{"compound": "tetragonal ZnSnP2(110)/tetragonal InGaP2(100) [zincblende (110)] heterointerface", "method": "r2SCAN+rVV10", "remark": "not checked against measurements", "valence band step from InGaP2 to ZnSnP2 [eV]": 0.06, "conduction band step from InGaP2 to ZnSnP2 [eV]": -0.03}
{"compound": "tetragonal MgF2(110)/rhombohedral GeTe(11-20) heterointerface", "method": "r2SCAN+rVV10 with HSE06 band edges", "valence band step from GeTe to MgF2 [eV]": -6.55, "conduction band step from GeTe to MgF2 [eV]": 2.37}
{"compound": "orthorhombic Ca2Si(001)/rhombohedral ScBO3(10-14) heterointerface", "method": "r2SCAN+rVV10 with HSE06 band edges", "valence band step from ScBO3 to Ca2Si [eV]": 5.10, "conduction band step from ScBO3 to Ca2Si [eV]": -0.54}
{"compound": "Pnma LaRhO3(100) on P31c Si3N4(10-10)", "method": "r2SCAN+rVV10 with HSE06 band edges", "valence band step from Si3N4 to LaRhO3 [eV]": -0.21, "conduction band step from Si3N4 to LaRhO3 [eV]": -4.21}
{"compound": "tetragonal BaMoO4(001)/tetragonal Cu2WS4(001) heterointerface", "method": "r2SCAN+rVV10 with HSE06 band edges", "valence band step from Cu2WS4 to BaMoO4 [eV]": -1.37, "conduction band step from Cu2WS4 to BaMoO4 [eV]": 1.85}
{"compound": "orthorhombic Mg2SiO4(100)/chalcopyrite CuBS2(103) heterointerface", "method": "r2SCAN+rVV10 with HSE06 band edges", "valence band step from CuBS2 to Mg2SiO4 [eV]": -2.24, "conduction band step from CuBS2 to Mg2SiO4 [eV]": 1.80}
{"compound": "rhombohedral CaCN2(01-12)/tetragonal Ba2SnO4(001) heterointerface", "method": "r2SCAN+rVV10 with HSE06 band edges", "valence band step from Ba2SnO4 to CaCN2 [eV]": 0.51, "conduction band step from Ba2SnO4 to CaCN2 [eV]": 0.94}
{"compound": "F-43m CdTe(110) on I-42d AgInTe2(110)", "method": "r2SCAN+rVV10", "remark": "not checked against measurements", "valence band step from AgInTe2 to CdTe [eV]": -0.31, "conduction band step from AgInTe2 to CdTe [eV]": 0.23}